First-principles data

C2H4(a) → CH2CH(a) + H(a) on the Rh(111) surface with a preadsorbed carbon density of 4.0 atoms/nm², 1.01 nm² surface supercell
functional: rev-vdW-DF2
remark: this method missed its lab check on clean surfaces' barriers; any barrier to entering the layer is left out
energy of the transition state relative to the gas-phase reactant: -0.53 eV

α-quartz SiO2, Cu_Si, N↑ − N↓ equivalent to 2 μB at q = -1 and 1 μB at q = -2
functional: DFT-HSE06
remark: such values missed their lab check
relaxation energy (charge -1, from the geometry of charge -2): 1.04 eV
Huang Rhys factor (charge -1, from the geometry of charge -2): 24
effective phonon energy (charge -1, along the -1/-2 configuration coordinate): 32 meV
relaxation energy (charge -2, from the geometry of charge -1): 1.06 eV
Huang Rhys factor (charge -2, from the geometry of charge -1): 26
effective phonon energy (charge -2, along the -1/-2 configuration coordinate): 32 meV

Ca atom adsorbed on Al-terminated Al4Ca(101) (I4/mmm phase), most stable bulk-truncated termination
functional: RPBE
remark: not checked against measurements; this ideal face wouldn't be stable in equilibrium
effective formation energy (against the bulk, stoichiometric crystal at 300 °C): -0.28 eV

Si-rich hydrogenated amorphous silicon nitride (a-SiN:H, 13 at.% H, Si52N56H16 supercell), reaction Si-N + HF → Si-F + H-N of one molecule with one Si-N bond, one representative scissile bond of 1.75 Å making angles of 108° and 125° at N, first shells: 1 H and 3 N around the attacked Si, 3 Si around the leaving N
functional: r2SCAN+rVV10
remark: barely checked against measurements; the glass is a bond-switching model; probably about 0.2 eV too low, to judge by coupled cluster on molecules; the attacked bond doesn't fully break
transition-state energy (relative to the free gas and the empty glass): 0.63 eV
activation barrier (from the molecule's lowest state beside the bond): 1.16 eV

a free-standing (001) film of 2 cation layers cut from polar orthorhombic (Pca21) HfO2, polar axis c, with 1 × (OH⁻ added on the positive face and H⁺ added on the negative face) per 26 Å² cell
functional: r2SCAN+rVV10
remark: not checked against measurements; sensitive to the arrangement of H; the k-mesh can miss a band edge
ionisation energy (polarization's positive face): 6.70 eV
ionisation energy (polarization's negative face): 6.38 eV
electron affinity (polarization's positive face): 2.67 eV
electron affinity (polarization's negative face): 2.35 eV
computed band gap (counting any surface states): 4.03 eV

OH-terminated m-ZrO2(-111) (4.5 bridging OH nm⁻²), C atom (in C2H3O2; bonded to 2 O and C) of reacted acetic acid (split into C2H3O2 (on Zr) and H (on O)), adsorbed at a surface density of 0.75 × 10¹⁴ per cm²
functional: r2SCAN ΔSCF on r2SCAN+rVV10 geometries
remark: its lab check passed, but had no case like this; other products may be lower; less sure, as electrons probably drifted into a level that the hole pulls down
core-level C 1s binding energy (from the vacuum level of the adsorbate-free surface, calibrated to one measured line): 293.46 eV

gas-phase dissociative ionization e⁻ + Mo(NtBu)(NMe2)2 → Mo(NtBu)(NMe2)⁺ + NMe2 + 2 e⁻
functional: B2GP-PLYP-D3(BJ)//ωB97X-D3(BJ)
remark: not checked against measurements; a ground state's spin is unsure; spin-contaminated
thermochemical threshold energy at 0 K: 9.67 eV

gas-phase dissociation Te(tBu)F → TeF + tBu
functional: ωB97M-V//ωB97X-D3(BJ)
remark: not checked against measurements
bond dissociation energy at 0 K: 2.09 eV

diamond cubic Si, Co_Si, charge -2, spin 3/2, about Td symmetry, nucleus: Si with 4 Si at 2.35 to 2.36 Å, 7.71 Å from the atom with the most spin, mean of 12 alike
functional: PBEsol on HSE06 geometries
remark: sensitive to the k-mesh
net spin on the atom (in its Voronoi cell): 0.013 electrons

first transition state in the aqueous cleavage of the Ge-O bond of GeH2(SiH3)-OH (a cluster model of SiGe) by acid hydrolysis with H3O⁺, 3 further explicit waters, etchant at 1 mol/L, associative path; at this point: Ge-O forms and H transfer
functional: ωB97M-V/SMD//B3LYP-D4
Ge-O Wiberg bond order (bond to the leaving group): 0.60
intrinsic atomic orbital charge on the central Ge: 0.63 e
intrinsic atomic orbital charge on the leaving O: -0.77 e
Ge-O Wiberg bond order (forming bond): 0.07

W [Im-3m, no. 229], S_W
functional: RPBE + defect scattering theory
remark: spin-orbit coupling would change it
residual resistivity in the dilute limit: 9.67 μΩ cm per at.%

wurtzite Al0.67Sc0.33N with Y on 8.33% of the cation sites, (0001) film at +3% biaxial strain, one quasi-random Al28Sc16Y4N48 cell, single domain
functional: DFT-PBEsol
remark: not checked against measurements
piezoelectric constant e31: -0.87 C/m²
piezoelectric constant e15: -0.10 C/m²
piezoelectric constant e31,f of a clamped film: -6.21 C/m²

gas-phase reaction Si(CH3)3(OC(CH3)(CHC(CH3)(O))) → Si(CH3)3(OC(CH3)(CHCO)) + CH3
functional: a collision-limit estimate on PBE0-D3(BJ) with Lindemann falloff
remark: not checked against measurements
log10 of an upper bound on the rate constant in s⁻¹ (300 °C, in 100 Pa of N2): -12.4

Cu (111), bare, reaction Ru(EtCp)2 → C14H17Ru* + H* (by C-H scission; Ru(EtCp)2 = bis(ethylcyclopentadienyl)ruthenium) at a full inhibitor layer of hexanethiol (bound by HexSH → C6H13S* + ½ H2; 6.1 per nm²), less one molecule per cell,, 1.48 nm² surface unit cell
functional: r2SCAN+rVV10
remark: an unconfirmed saddle; the inhibitors move aside, over an unknown barrier
reacting C-H distance at the transition state: 1.83 Å
reacting H-Cu distance at the transition state: 1.61 Å
reacting C-Cu distance at the transition state: 2.20 Å

θ-Al2O3, vacancy-assisted diffusion of substitutional Mg on Al sites, path: the lowest for long-range travel along one line, charge -4
functional: DFT-PBEsol
remark: a rival form or path lies close; the pair may not be bound; not checked against measurements
lowest principal value of the saddle's elastic dipole less the ground state's orientation average (positive if it expands the crystal): 0.7 eV
middle principal value of the saddle's elastic dipole less the ground state's orientation average (positive if it expands the crystal): 6.0 eV
highest principal value of the saddle's elastic dipole less the ground state's orientation average (positive if it expands the crystal): 23.2 eV

gas-phase reaction PtF4 → PtF3 + F
functional: a collision-limit estimate on ωB97M-V//PBE0-D3(BJ)
remark: not checked against measurements; spin-orbit coupling is treated only roughly
log10 of an upper bound on the high-pressure rate constant in s⁻¹ (200 °C): -11.9
log10 of an upper bound on the high-pressure rate constant in s⁻¹ (300 °C): -6.8
log10 of an upper bound on the high-pressure rate constant in s⁻¹ (400 °C): -3.2

amorphous InGaZnO4, O atom (bonded to 1 In, 1 Ga and 2 Zn; 2.47 Å from the defect) at an O vacancy (charge +2; the missing O was bonded to 3 In and 1 Zn; nearest metals In at 2.1 Å, Zn at 2.2 Å, In at 2.4 Å, In at 2.9 Å and Ga at 3.0 Å)
functional: LAK on r2SCAN geometries
remark: such values missed their lab check; a learned potential made the glass
quadrupole coupling C_Q of ¹⁷O: 2.07 MHz

bare C54-TiSi2(001), acetic acid adsorbed, 1.57 nm² cell
functional: transition-state theory on rev-vdW-DF2//r2SCAN+rVV10
remark: not checked against measurements; includes a rearrangement of the surface; the slab has a lower form
Arrhenius activation energy of molecular desorption (250 °C): 2.00 eV
log10 of the rate constant of molecular desorption in s⁻¹ (150 °C): -4.1
log10 of the rate constant of molecular desorption in s⁻¹ (250 °C): 0.5
log10 of the rate constant of molecular desorption in s⁻¹ (350 °C): 3.6
log10 of the rate constant of molecular desorption in s⁻¹ (450 °C): 5.8

gas-phase DEA reaction TiHF2 + e⁻ → TiHF + F⁻
functional: ωB97M-V//ωB97X-D3(BJ)
remark: not checked against measurements
thermochemical threshold energy at 0 K: 2.99 eV

bare (110)-oriented molybdenum surface, N atom (in C8H24N4Ta; bonded to 2 C and Ta, and to Mo of the surface; one of 3 alike) of the adsorbed product of the step Ta(NMe2)5 → Ta(NMe2)4* + NMe2*, adsorbed at a surface density of 0.89 × 10¹⁴ per cm²
functional: r2SCAN ΔSCF on r2SCAN+rVV10 geometries
remark: its lab check passed, but had no case like this; the product may have lower forms
core-level N 1s binding energy (from the Fermi level, calibrated to one measured line): 399.19 eV

Σ59 (7-13)[11-2] symmetric tilt grain boundary in fcc Ag
functional: PBEsol + Landauer transport
remark: the same calculation in r2SCAN missed its lab check
specific resistance: 0.167 fΩ m²
mean electron reflection probability: 12.8 %
Landauer conductance per area: 0.7684 ×10¹⁵ S/m²

bare NiAl(110), surface Al atom (bonded to 6 Ni and 3 Al, and to O and C of the adsorbate; 0.1 Å above the adsorbate-free surface's top heavy atom; one of 2 alike) beside intact adsorbed Mo(CO)6, coverage 1.08 per nm²
functional: RPBE ΔSCF on r2SCAN+rVV10 geometries
remark: its lab check passed, but had no case like this; its calibration, in a metal, may not carry over; at best metastable, as a reacted form is lower
core-level Al 2p3/2 binding energy (from the Fermi level, calibrated to one measured line): 73.02 eV

gaseous SnF2Br2, name: dibromodifluorotin
functional: r2SCAN-D4//ωB97X-D3(BJ)
remark: not checked against measurements
vertical ionization energy: 11.13 eV
adiabatic ionization energy: 10.90 eV
vertical electron affinity: 1.51 eV
adiabatic electron affinity: 2.77 eV
anion vertical detachment energy: 3.71 eV

MoSi2 [I4/mmm], C11b structure, in tension along [111], other stresses relaxed
functional: DFT-r2SCAN
remark: past the first instability in r2SCAN
volume change (at 12.5% tensile strain): 9.1 %
volume change (at 15% tensile strain): 10.9 %
volume change (at 16.3% tensile strain): 11.9 %
volume change (at 16.9% tensile strain): 12.3 %
volume change (at 17.5% tensile strain): 12.7 %
volume change (at 18.1% tensile strain): 13.2 %